Computed values

Crystal  System  Method  Remark  Result
P at the Σ5 (210)[001] symmetric tilt grain boundary in bcc Mo  one solute atom per 0.89 nm²  r2SCAN meta-GGA  only its sign was checked against measurements  effect of solute on work of separation, per solute atom, Rice-Wang (positive = cohesion-enhancing, negative = embrittling), without solute rearrangement to other surface sites -0.64 eV; change in work of separation per unit area (solute left in its as-cleaved position) -0.12 J/m^2
P segregant at the Σ11 (113)[11̄0] STGB in fcc Rh  1 solute atom per 0.84 nm²  DFT (PBEsol)  only its sign in r2SCAN was checked against measurements  Rice-Wang change in work of separation per solute atom, solute at its most stable site on either fracture surface (negative if embrittling) -1.84 eV